1. Si(100)(2×1) with two H atoms per dimer (one on each Si), etch step (*Si)2(*SiH)SiH + HCl(g) → (*Si)2SiHCl + *SiH2 (HCl breaking the Si-Si dimer bond; doped with P; P in place of a subsurface Si, two bonds from the site), 1.18 nm² slab model: r2SCAN+rVV10 (remark: a state is metallic, and so sensitive to the k-mesh) change in zero-point energy from the adsorbed reactant to the transition state -0.13 eV, ZPE correction to the transition-state energy relative to the separated reactants -0.11 eV, zero-point energy correction to the adsorption energy prior to reaction 0.02 eV